Computed values

1. MgZn7O8 (Cm), neutral O vacancy (site 8 of 8), 32-atom cell: r2SCAN meta-GGA calculated widest gap near the Fermi level 1.799 eV, calculated gap between filled and empty levels 1.799 eV